First-principles data

With PET-OMat-S (machine-learned potential), we obtain for CeNi4Cd in F-43m (+1.5% uniaxial strain along [001]) a total energy per atom referenced to zero strain of 1.065 meV atom⁻¹ and a uniaxial stress σ (positive in tension) of 1.541 GPa.
Calculations on rutile ZnF2 in P42/mnm (+3% uniaxial strain along [001]) with PBE yield a total energy per atom referenced to zero strain of 3.421 meV atom⁻¹ and a uniaxial stress σ (positive in tension) of 3.091 GPa.
Calculations on Ta2WMoAl12 in Pmmm (+3% shear strain between [001] and [010]) with PET-OMAD-S (machine-learned potential) yield a total energy per atom referenced to zero strain of 3.826 meV atom⁻¹ and a σ_shear of 2.659 GPa.
With PET-MAD-S 1.6+D3(BJ) (machine-learned potential), we obtain for NaBaZrBiO6 in F-43m (-2.4% biaxial strain in the (001) plane) a total energy per atom referenced to zero strain of 20.01 meV atom⁻¹ and a direction-averaged in-plane stress σip (positive for tension) of -9.692 GPa.
Calculations on Cu2AuAg in Pmm2 (+1% biaxial strain in the (001) plane) with PBEsol yield a total energy per atom referenced to zero strain of 1.778 meV atom⁻¹ and a direction-averaged in-plane stress σip (positive for tension) of 2.068 GPa.
With PET-OMAD-S (machine-learned potential), we obtain for calcite-type indium borate in R-3c (-1.5% biaxial strain in the (10-10) plane) a total energy per atom referenced to zero strain of 3.799 meV atom⁻¹ and a direction-averaged in-plane stress σip (positive for tension) of -3.855 GPa.
Calculations on zinc-blende SiGe in F-43m (-0.8% biaxial strain in the (110) plane) with WC yield a total energy per atom referenced to zero strain of 1.663 meV atom⁻¹ and a direction-averaged in-plane stress σip (positive for tension) of -1.512 GPa.
With PET-OMat-S (machine-learned potential), we obtain for MoSiC2 in P3m1 (+0.8% biaxial strain in the (0001) plane) a total energy per atom referenced to zero strain of 1.642 meV atom⁻¹ and a direction-averaged in-plane stress σip (positive for tension) of 2.712 GPa.
With PBEsol, we obtain for PbCdSn2S4 in C2/m (-2.25% biaxial strain in the (100) plane, other dimensions held) a total energy per atom referenced to zero strain of 11.03 meV atom⁻¹ and a direction-averaged in-plane stress σip (positive for tension) of -3.399 GPa.
Calculations on MgHgS2 in R3m (-0.8% uniaxial strain along [11-20]) with PBE+D3 yield a total energy per atom referenced to zero strain of 0.202 meV atom⁻¹ and a uniaxial stress σ (positive in tension) of -0.329 GPa.
With PET-OMat-S (machine-learned potential), we obtain for Hf3ZrN4 in Cmmm (+1.5% uniaxial strain along [001]) a total energy per atom referenced to zero strain of 2.463 meV atom⁻¹ and a uniaxial stress σ (positive in tension) of 4.457 GPa.
Calculations on lithium ditungstate (Li2W2O7) in P-1 (+2% biaxial strain in the (001) plane, other dimensions held) with PET-OMat-S (machine-learned potential) yield a total energy per atom referenced to zero strain of 4.855 meV atom⁻¹ and a direction-averaged in-plane stress σip (positive for tension) of 2.825 GPa.
With SevenNet-l3i5 (machine-learned potential), we obtain for HfTi3Si4 in Pmmm (+4.5% biaxial strain in the (001) plane) a total energy per atom referenced to zero strain of 15.74 meV atom⁻¹ and a direction-averaged in-plane stress σip (positive for tension) of 3.188 GPa.
With PET-OMat-S (machine-learned potential), we obtain for MgCd2STe2 in Imm2 (+1% biaxial strain in the (100) plane) a total energy per atom referenced to zero strain of 1.219 meV atom⁻¹ and a direction-averaged in-plane stress σip (positive for tension) of 0.623 GPa.
With PET-MAD-S 1.6 (machine-learned potential), we obtain for rock-salt silver(I) fluoride (+2.25% biaxial strain in the (001) plane) a total energy per atom referenced to zero strain of 2.936 meV atom⁻¹ and a direction-averaged in-plane stress σip (positive for tension) of 1.229 GPa.
Calculations on fluorite-type nickel disilicide (+0.75% biaxial strain in the (001) plane) with GFN1-xTB (tight binding) yield a total energy per atom referenced to zero strain of 0.268 meV atom⁻¹ and a direction-averaged in-plane stress σip (positive for tension) of 0.272 GPa.
Calculations on t-zirconium dioxide (-1.5% biaxial strain in the (001) plane) with PBE yield a total energy per atom referenced to zero strain of 9.166 meV atom⁻¹ and a direction-averaged in-plane stress σip (positive for tension) of -8.250 GPa.
With MACE-MPA-0 (machine-learned potential), we obtain for VFeC in P3m1 (+1.6% uniaxial strain along [0001]) a total energy per atom referenced to zero strain of 1.442 meV atom⁻¹ and a uniaxial stress σ (positive in tension) of 3.054 GPa.
Calculations on hexagonal germania (+2% biaxial strain in the (10-10) plane, other dimensions held) with rigid-ion Morse (force field) (remark: doubtful) yield a total energy per atom referenced to zero strain of 2.172 meV atom⁻¹ and a direction-averaged in-plane stress σip (positive for tension) of 1.833 GPa.
Calculations on cubic LaAlO3 in Pm-3m (+2.25% biaxial strain in the (001) plane, other dimensions held) with MACE-MPA-0+D3(BJ) (machine-learned potential) yield a total energy per atom referenced to zero strain of 15.72 meV atom⁻¹ and a direction-averaged in-plane stress σip (positive for tension) of 9.747 GPa.
Calculations on CeLaZn4 in Imm2 (+1.5% biaxial strain in the (001) plane, other dimensions held) with MACE-MPA-0 (machine-learned potential) yield a total energy per atom referenced to zero strain of 3.438 meV atom⁻¹ and a direction-averaged in-plane stress σip (positive for tension) of 1.642 GPa.
Calculations on FePtPdNi in Pmmm (-1.2% biaxial strain in the (010) plane) with SevenNet-0 (machine-learned potential) yield a total energy per atom referenced to zero strain of 1.590 meV atom⁻¹ and a direction-averaged in-plane stress σip (positive for tension) of -1.603 GPa.
Calculations on HfWO4 in P4/mmm (+2% biaxial strain in the (110) plane) with PET-MAD-S 1.6 (machine-learned potential) yield a total energy per atom referenced to zero strain of 15.93 meV atom⁻¹ and a direction-averaged in-plane stress σip (positive for tension) of 12.13 GPa.
With Stillinger-Weber (force field), we obtain for CdHg2Zn2S5 in Imm2 (+1.5% biaxial strain in the (010) plane) a total energy per atom referenced to zero strain of 3.842 meV atom⁻¹ and a direction-averaged in-plane stress σip (positive for tension) of 1.793 GPa.